{"compound": "orthorhombic Au2Ba2Sn", "space_group": "Immm, orthorhombic", "system": "(100) plane strained biaxially by +3%", "method": "PBEsol", "remark": "without LO-TO splitting", "maximum zone-center phonon frequency (no LO-TO splitting) [cm⁻¹]": 98}
{"compound": "B20 CoSi", "space_group": "P213, cubic", "system": "-1.5% [111] uniaxial strain", "method": "r2SCAN", "calculated band-gap energy [eV]": 0.0}
{"compound": "tetragonal Au2GeHgTe4", "space_group": "I-42m, tetragonal", "method": "r2SCAN", "cell parameter a [Å]": 6.395, "c [Å]": 12.40, "calculated density [g/cm3]": 7.715, "mean nearest-neighbour distance [Å]": 2.700, "shortest Te–X distance (X in the first shell) [Å]": 2.656, "d_max from Te to its first coordination shell [Å]": 2.881}
{"compound": "tetragonal HfIn2Pd", "space_group": "P4/mmm, tetragonal", "method": "r2SCAN", "electrical resistivity at 300 K [uOhm cm]": 13}
{"compound": "orthorhombic Ir2La2Ni", "space_group": "Immm, orthorhombic", "method": "PBEsol", "lowest zone-centre optic mode frequency (negative when imaginary) [cm⁻¹]": 63.12, "e-ph coupling constant": 0.311, "electron MFP at room temperature [nm]": 6.523}
{"compound": "tetragonal ordered Ba0.5Ca0.5AgTeF", "space_group": "P4mm, tetragonal", "system": "at a pressure of 3 GPa", "method": "PBEsol", "volume [Å^3/atom]": 21}
{"compound": "trigonal CdSe3Zn2", "space_group": "P3m1, trigonal", "method": "r2SCAN", "lowest zone-centre optic mode frequency (negative when imaginary) [cm⁻¹]": 37.17}
{"compound": "W6AlSi", "space_group": "Pm-3", "method": "SevenNet-0 (machine-learned potential)", "polycrystalline P-wave velocity [km s⁻¹]": 5.229, "polycrystalline transverse sound velocity [km s⁻¹]": 2.422, "Debye temperature from elastic wave velocities [K]": 326.1}
{"compound": "cubic LaMg3", "space_group": "Pm-3m, cubic", "method": "PBEsol", "average DOS within approximately ±0.2 eV of the Fermi level [states/eV per atom]": 1.159, "average electron speed at the Fermi level [10⁵ m/s]": 3.118, "Drude ħω_p (rms average over x, y and z) [eV]": 3.768, "orientation-averaged ρλ product [10⁻¹⁶ Ω m²]": 13.72}
{"compound": "tetragonal O9Pb3SnTi2", "space_group": "P4mm, tetragonal", "method": "PBEsol", "remark": "doubtful: it relaxed to a cell whose proportions differ from the given one's by over 8%", "⟨ε∞⟩": 6.797, "isotropically averaged refractive index n(λ → ∞)": 2.607, "birefringence n∥ − n⊥ relative to the optic axis": -0.105}
{"compound": "rhombohedral Al4P4SZn", "space_group": "R3m, rhombohedral", "method": "r2SCAN+SOC", "formation energy per atom [eV per atom]": -0.8}
{"compound": "rock-salt SSc", "space_group": "Fm-3m, cubic", "system": "+3.6% [110] uniaxial strain", "method": "LDA", "remark": "without LO-TO splitting", "maximum zone-center phonon frequency (no LO-TO splitting) [cm⁻¹]": 345}
{"compound": "monoclinic ordered Sn0.25Si0.5Ge0.25", "space_group": "Cm, monoclinic", "method": "evGW0@r2SCAN", "calculated band-gap energy [eV]": 0.8}
{"compound": "tetragonal ordered Sn0.25Si0.75", "space_group": "P-4m2, tetragonal", "method": "WC", "volume [Å^3/atom]": 23}
{"compound": "orthorhombic CdMgTe3Zn", "space_group": "Imm2, orthorhombic", "method": "PBEsol", "directionally averaged hole effective mass (harmonic mean) [m₀]": 0.261, "G_VRH [GPa]": 15.27, "Hill-averaged Young's modulus [GPa]": 40.85, "polycrystalline Poisson's ratio ν (Hill average)": 0.338, "polycrystalline P-wave velocity [km s⁻¹]": 3.495}
{"compound": "Co3NiRu4", "space_group": "Im-3m", "system": "on the lattice of Co3NiMn4", "method": "HSEsol", "net spin moment [Bohr magnetons per atom]": 2.0}
{"compound": "NbV3Au4", "space_group": "I4/mmm", "method": "PET-OMat-S (machine-learned potential)", "formation energy per atom [eV per atom]": 0.0}
{"compound": "monoclinic As2Mo", "space_group": "C2/m, monoclinic", "system": "(001) plane strained biaxially by +1.6%, remaining dimensions unchanged", "method": "HSE06", "average DOS within approximately ±0.2 eV of the Fermi level [states/eV per atom]": 0.206, "energy difference ΔE with respect to the unstrained lattice [meV atom⁻¹]": 9.817, "direction-averaged in-plane stress σip (positive for tension) [GPa]": 5.721}
{"compound": "ScRhPt2", "space_group": "P4/mmm", "method": "SevenNet-0 (machine-learned potential)", "volume [Å^3/atom]": 16}
{"compound": "cubic AgS8Sc5", "space_group": "F-43m, cubic", "method": "r2SCAN", "remark": "without LO-TO splitting", "maximum zone-center phonon frequency (no LO-TO splitting) [cm⁻¹]": 374}
{"compound": "rhombohedral B2CaGeO6", "space_group": "R-3, rhombohedral", "method": "optB88-vdW", "remark": "without LO-TO splitting", "maximum zone-center phonon frequency (no LO-TO splitting) [cm⁻¹]": 1198}
{"compound": "rhombohedral B2V", "space_group": "R-3m, rhombohedral", "system": "in the unit cell of CrB2", "method": "PBEsol", "remark": "without LO-TO splitting", "maximum zone-center phonon frequency (no LO-TO splitting) [cm⁻¹]": 1053}
{"compound": "cubic BrCs3O4S", "space_group": "P-43m, cubic", "method": "HSE06", "formation energy per atom [eV per atom]": -1.8}
{"compound": "InGa2AlN2P2", "space_group": "Pm", "method": "r2SCAN+rVV10+SOC", "formation energy per atom [eV per atom]": -0.4}
{"compound": "Ru2AgGa4", "space_group": "I4/mmm", "method": "AM05", "average DOS within approximately ±0.2 eV of the Fermi level [states/eV per atom]": 0.447}
{"compound": "orthorhombic Au2BrCs3", "space_group": "Immm, orthorhombic", "system": "at a pressure of 1 GPa", "method": "r2SCAN", "cell parameter a [Å]": 4.998, "unit cell dimension b [Å]": 7.099, "c [Å]": 15.15, "calculated density [g/cm3]": 5.392, "mean nearest-neighbour distance [Å]": 3.548, "shortest Br–X distance (X in the first shell) [Å]": 3.550}
{"compound": "rhombohedral Al3Bi3Cs2H3K", "space_group": "R3, rhombohedral", "method": "LDA", "conduction-band effective mass [m₀]": 0.07}
{"compound": "orthorhombic AuBr3Na4", "space_group": "Cmmm, orthorhombic", "method": "PBEsol", "bulk modulus B0 [GPa]": 21}
{"compound": "tetragonal Au2BaY", "space_group": "P4/mmm, tetragonal", "system": "in the unit cell of BaCaAu2", "method": "LAK", "remark": "doubtful", "average DOS within approximately ±0.2 eV of the Fermi level [states/eV per atom]": 0.780, "average electron speed at the Fermi level [10⁵ m/s]": 4.721}
{"compound": "W3Zn2CdIn6", "space_group": "Fmmm", "method": "PET-OMAD-S (machine-learned potential)", "lowest zone-centre optic mode frequency (negative when imaginary) [cm⁻¹]": 52.93}
{"compound": "Al2Cl2IBr3", "space_group": "P1", "method": "rVV10", "conduction-band effective mass [m₀]": 0.87}
{"compound": "Ta2AlC", "space_group": "R3m", "method": "RPA@r2SCAN", "formation energy per atom [eV per atom]": -0.6}